clean alpha-Al2O3 (0001), ordered monolayer of the phosphonic acid C4H11O3P (R-PO(OH)2 → RPO3H* + H*, R = butyl, H* on a surface anion), molecular coverage 5.11 nm⁻², 1 per periodic cell; rev-vdW-DF2 (remark: this kind of calculation missed its lab check; protons moved, so the layer isn't quite the equation's product; includes a rearrangement of the surface); SAM thickness (uncoated surface's top atom to molecules' top atom, H atoms excluded) 7.3 angstrom
bare (-111) surface of the monoclinic polymorph of HfO2, ordered monolayer of the thiol C12H26S (R-SH → RS* + H*, R = dodecyl, H* on a surface anion), molecular coverage 4.58 nm⁻², 2 per periodic cell; rev-vdW-DF2 (remark: this kind of calculation missed its lab check; protons moved, so the layer isn't quite the equation's product); SAM thickness (uncoated surface's top atom to molecules' top atom, H atoms excluded) 13.2 angstrom
clean Mo(110), ordered monolayer of the thiol C4H10S (R-SH → RS* + ½ H2, R = butyl), molecular coverage 4.09 nm⁻², 2 per periodic cell; rev-vdW-DF2 (remark: this kind of calculation missed its lab check); SAM thickness (uncoated surface's top atom to molecules' top atom, H atoms excluded) 5.7 angstrom
clean Cu(100), ordered monolayer of the phosphonic acid C8H19O3P (R-PO(OH)2 → RPO3H* + ½ H2, R = octyl), molecular coverage 3.94 nm⁻², 1 per periodic cell; rev-vdW-DF2 (remark: this kind of calculation missed its lab check); SAM thickness (uncoated surface's top atom to molecules' top atom, H atoms excluded) 10.0 angstrom
clean W(110), ordered monolayer of the alcohol C12H26O (R-OH → RO* + ½ H2, R = dodecyl), molecular coverage 4.72 nm⁻², 1 per periodic cell; rev-vdW-DF2 (remark: this kind of calculation missed its lab check); SAM thickness (uncoated surface's top atom to molecules' top atom, H atoms excluded) 14.3 angstrom